Computed values

Bi3NbO7 (110) surface (#2), terminated by half a plane of Bi, with 2 O beneath, from the bulk band edges / HSE06 hybrid DFT / ionization potential (IP): 5.10 eV
Sr2MgH6 (#164), hydrogen-site vacancy (V(H)) / r²SCAN with HSE06 band edges / (0/+1) donor level above the valence band: 2.56 eV / (0/+1) donor level below the conduction band: 1.16 eV / (-1/0) acceptor level above the valence band: 3.21 eV / (-1/0) acceptor level below the conduction band: 0.51 eV
CaSn2As2 (R-3m) / r²SCAN+rVV10 / Fermi-level DOS including spin-orbit effects: 0.06 per eV per atom
I-Cu2WS4 (I-42m), Nd on Cu's site, in the growth that favours it most / r²SCAN+rVV10 with HSE06 band edges (remark: further charges may be stable) / formation energy at the VBM for charge state +2: 1.29 eV / formation energy at the VBM for charge state +1: 2.36 eV / formation energy at the VBM for charge state 0: 4.28 eV
wurtzite-derived cadmium germanium nitride (010) surface, N-terminated, with CdGe beneath / r2SCAN meta-GGA / γ_surf: 1.70 J/m2
CuPN2 (#122), copper interstitial (Cu(i)), at the chemical potentials of the host's decomposition phases / r²SCAN with HSE06 band edges (remark: further charges may be stable) / formation energy at the VBM for charge state +1: 2.87 eV / formation energy at the VBM for charge state -1: 9.18 eV
MnSnBr4 (#12) / r²SCAN+U+rVV10 / magnetization M: 0.00 μB per atom
Sr2ZnMoO6 (I4/m), Sr vacancy, in the growth that favours it most / r²SCAN with HSE06 band edges (remark: further charges may be stable) / formation energy at the VBM for charge state +3: 1.33 eV / formation energy at the VBM for charge state +2: 2.21 eV / formation energy at the VBM for charge state +1: 3.37 eV / formation energy at the VBM for charge state 0: 4.37 eV / formation energy at the VBM for charge state -2: 6.32 eV
Sr5In3 (101) surface (#140), Sr-terminated, with In beneath / r2SCAN meta-GGA / work function Φ: 2.70 eV
Hg2(H4TeO6)(H6TeO6)·2H2O (-111) surface (#2), H-terminated, with H, O and H2O2 beneath, from the bulk band edges / HSE06 hybrid DFT / EA: 3.09 eV
A-lanthanum sesquioxide, substitutional strontium on the lanthanum site next to substitutional strontium on the lanthanum site (Sr(La)–Sr(La)) / r2SCAN meta-GGA / binding energy E_b (Sr(La)′ + Sr(La)′ ⇌ (Sr(La)–Sr(La))′′, isolated defects minus complex): -0.10 eV
GdTiO3 (100) surface (#62), terminated by 2 O, with Gd beneath / r2SCAN meta-GGA / γ_surf: 1.33 J/m2
As2SO6 (P21212), Cl on O's site, site 4c at 0.12 0.09 0.37, in the growth that favours it most / r²SCAN+rVV10 with HSE06 band edges / formation energy at the VBM for charge state +1: -0.65 eV / formation energy at the VBM for charge state -1: 4.12 eV
ZB gallium monoarsenide, substitutional carbon on the arsenic site next to substitutional boron on the gallium site (C(As)–B(Ga)) / r2SCAN meta-GGA / binding energy E_b (B(Ga)× + C(As)′ ⇌ (B(Ga)–C(As))′, isolated defects minus complex): -0.32 eV
HfS3 (Cmcm) / r²SCAN+rVV10 / exfoliation energy: 17.6 meV/Å^2 / energy per atom required to isolate a layer from the bulk: 40 meV/atom / E_exf (lower-energy stacking): 20.9 meV/Å^2
MgHgZn2Se4 (#121), zinc-on-magnesium antisite (Zn(Mg)), optimal growth conditions for forming the defect / r²SCAN+rVV10 with HSE06 band edges / formation energy (E_F = E_g/2): -0.06 eV